Simulation summary

Calculations on the reaction TaH3(Cp)* → TaH2(Cp)* + H* on N-terminated ε-TaN(10-11) with rev-vdW-DF2 yield a stretched Ta-H bond length in the TS geometry (bond breaking) of 2.80 Å, a ν$_{imag}$ of the transition state (magnitude, slab frozen) of 608 cm^-1, a transition-state net Bader charge of the adsorbate of -0.06 e and a zero-point vibrational energy correction to the forward reaction barrier of -0.10 eV.